{"formula": "wurtzite gallium nitride", "case": "iron interstitial, charge +1, spin 3/2, about C3v symmetry, nucleus: Ga with 4 N at 1.94 to 1.97 Å, 4.06 Å from the atom with the most spin, mean of 3 alike", "xc": "HSE06", "⁶⁹Ga quadrupole coupling constant [MHz]": 7.66, "ηQ": 0.26, "∫(ρ↑ − ρ↓) dV over the atom's Voronoi cell [electrons]": 0.005, "atomic s spin population ρs (PAW sphere) [electrons]": 0.002, "p contribution to the site's PAW-sphere spin magnetisation [electrons]": 0.003}